CsErO2 in R-3m; DFT-PBEsol (remark: without LO-TO splitting); highest zone-center phonon frequency 455 cm⁻¹
Ni2AuAgIn2 in Amm2; MACE-MPA-0 (machine-learned potential) (remark: without LO-TO splitting); highest zone-center phonon frequency 214 cm⁻¹
CsHg2InTe4 in I222; PET-OMat-S (machine-learned potential) (remark: without LO-TO splitting); highest zone-center phonon frequency 187 cm⁻¹
Ca3InNSb2 in Immm; MACE-MPA-0 (machine-learned potential) (remark: without LO-TO splitting); highest zone-center phonon frequency 382 cm⁻¹
Nb3Ag in Pm-3n; hybrid DFT (HSE06) (remark: without LO-TO splitting); highest zone-center phonon frequency 194 cm⁻¹
VMo7 in P4/mmm; PET-OMat-S (machine-learned potential) (remark: without LO-TO splitting); highest zone-center phonon frequency 267 cm⁻¹
Co2ZnSn4 in R-3m; PET-OMat-S (machine-learned potential) (remark: without LO-TO splitting); highest zone-center phonon frequency 210 cm⁻¹
Hf2Re3Fe in R-3m; SevenNet-l3i5 (machine-learned potential) (remark: without LO-TO splitting); highest zone-center phonon frequency 312 cm⁻¹
CuInSnTe4 in Imma; MACE-MPA-0 (machine-learned potential) (remark: without LO-TO splitting); highest zone-center phonon frequency 153 cm⁻¹
Fr4MgP2 in R-3m; DFT-PBEsol (remark: without LO-TO splitting); highest zone-center phonon frequency 460 cm⁻¹
FeRh3Ni3 in I4mm; DFT (r2SCAN) (remark: doubtful; without LO-TO splitting); highest zone-center phonon frequency 271 cm⁻¹
MnRh2WO8 in P2/m; MACE-MPA-0 (machine-learned potential) (remark: without LO-TO splitting); highest zone-center phonon frequency 770 cm⁻¹